Simulation summary

At the r²SCAN level, Ag1 Ir1 (P-6m2) (lattice parameters set to IrCu values) shows a c-axis electron-phonon resistivity at 300 K of 16.36 uOhm cm and an electronic mean free path at T = 300 K of 5.086 nm.